Calculated properties

At the r2SCAN+rVV10//rev-vdW-DF2 level, HCHO(ads) → HCO(ads) + H(ads) on Ir(111) at a CO precoverage of 7.8 nm⁻² (lateral cell area: 1.03 nm²) (remark: not checked against measurements; the layer rearranges into a higher form than its reference, and a lower one may exist) shows a reaction energy relative to isolated adsorbed species, without coadsorbate interactions of -0.66 eV.

At the RPBE//rev-vdW-DF2 level, the reaction (Cp)* → cyclo[CCHCHCHCH]* + H* on Al/Cu-terminated η2-CuAl(001) (axes b < c < a) (remark: not checked against measurements) shows a reaction energy relative to isolated adsorbed species, without coadsorbate interactions of 0.16 eV.

According to RPBE//rev-vdW-DF2, N$_{2}$O* → NO* + N* on Rh(111) with 2.5 Me-amd per nm² (1.57 nm² cell, Me-amd: N,N'-dimethylacetamidinate) (remark: not checked against measurements) has a reaction energy relative to isolated adsorbed species, without coadsorbate interactions of -1.71 eV.

According to optB88-vdW//rev-vdW-DF2, CH$_{3}$OH* → CH$_{2}$OH* + H* on Ru(0001) with 3.1 Me-amd per nm² (1.59 nm² cell, Me-amd: N,N'-dimethylacetamidinate) (remark: not checked against measurements) has a reaction energy relative to isolated adsorbed species, without coadsorbate interactions of -0.01 eV.